Calculated properties

a learned potential (on structures that it relaxed and DFT didn't) run on ordered Hg0.25Zn0.75O (space group Pmn2_1, #31), ion: O, by: vacancy, directions: 3 finished: E_m(V_O) for 3D percolation (MLIP) = 1.08 eV
GGA-PBEsol run on MgPd2Ag (space group I4/mmm, #139), (100) slab finished: work function = 4.5 eV
r²SCAN run on CsHgTl3 (space group I4mm, #107) finished: bulk modulus B = 19 GPa
HSE run on In2SnTe (space group I-42d) finished: ΔE_f = -0.2 eV atom⁻¹
r2SCAN, against HSE06's band edges run on In4Sn3O12 (space group P-1, #2), H interstitial defect finished: E_f(H_i⁺) at the VBM referenced to H2(g) = -1.98 eV
r2SCAN, with faces that a learned potential relaxed and DFT didn't run on Sr3Sc4O9 (space group R3) finished: nanoparticle formation energy ΔE_f at a size of 5 nm, using slab models relaxed only with a machine-learned interatomic potential = -3.385 eV atom⁻¹
r²SCAN run on Mn2Fe3Al4 (space group I4/mmm, #139) finished: calculated VBM–CBM gap = 0.0 eV
r2SCAN+U run on KNa2BaFeTi3Si4O18 (space group P1) finished: cell volume per atom = 13 Å3/atom
r²SCAN run on NbW (space group Cmmm, #65), (113) slab finished: work function = 4.0 eV
DD-r2SCANH with spin-orbit coupling run on ordered CuIn0.5Al0.5Se0.5S1.5 (space group P1, #1) finished: calculated VBM–CBM gap = 2.0 eV
r2SCANh run on YBi17In6O36 (space group P1) finished: ΔE_f = -1.4 eV atom⁻¹
r²SCAN run on pyrite-type PtBi2 (space group Pa-3, #205) finished: density = 13.13 g/cm3, energy relative to competing phases = 13 meV per atom, cohesive energy = 3.68 eV atom⁻¹, DOS(E_F) = 0.28 per eV per atom [expt.: density = 13.526 g/cm³ (pyrite, 298 K)]